Computed values

YNi2GeP [I4mm], neutral vacancy on the Ge sublattice, 25-atom cell, μ_i = μ_i(pure element) by LDA (remark: doubtful: it includes the strain energy of another functional's geometry) => ΔE_f 2.76 eV